Computed values

Cu2ZnSi0.5Ge0.5S4 (Pmn2_1), configurationally random alloy by HSE06 => computed E_g (with SOC) 2.09 eV, computed bandgap bowing coefficient b 0.52 eV
In2Ti2O7 (C2/m), pair of In_Ti and Ti_In antisite defects, charge: 0 by r2SCAN => formation energy of a close antisite pair 1.27 eV